Formula & Space group & System & experiment & Method & Result \\
\hline
La$_2$Sn$_3$N$_6$ & No. 12 & - & - & r2SCAN meta-GGA & volume per atom 15.1 Å³/atom \\
Ca2MnN2 & C2/m & - & - & r2SCAN meta-GGA & bulk modulus B 85 GPa \\
K$_2$CaSi$_4$O$_{10}$ & No. 2 & - & - & HSE06 hybrid DFT & computed band-gap energy 6.28 eV \\
SnTe & No. 198 & - & - & r2SCAN+rVV10 & total magnetic moment per atom 0.00 μB/atom \\
As2SeS2 & C2/m & - & - & r2SCAN+rVV10 & modulus of rigidity 17 GPa; E 41 GPa \\
Ba$_6$SrCuSn$_8$O$_{24}$ & No. 63 & - & - & r2SCANh & computed band-gap energy 2.24 eV \\
Zr$_3$SnO$_8$ & No. 35 & - & - & r2SCAN meta-GGA & total magnetic moment per atom 0.00 μB/atom \\
monoclinic In$_2$Ge$_2$O$_7$(110) surface & - & - & - & r2SCAN+rVV10 & ionization potential (semilocal DFT) 8.00 eV; electron affinity χ from a semilocal functional 5.23 eV \\
LaTiSbO6 & P-1 & - & - & HSEsol & computed direct band gap 4.64 eV; volumetric mass density 5.63 g/cm^3 \\
calcium vanadate apatite Ca$_5$V$_3$O$_{12}$(OH) & No. 173 & spin-restricted & - & r2SCAN+U & formation enthalpy -2.95 eV atom⁻¹ \\
RbHfAsS & No. 129 & - & - & HSE06 hybrid DFT & computed band-gap energy 0.35 eV \\
GeO2 & R-3 & - & GeO2 (amorphous): bulk modulus 23.9 GPa & r2SCAN meta-GGA & bulk modulus B 13 GPa \\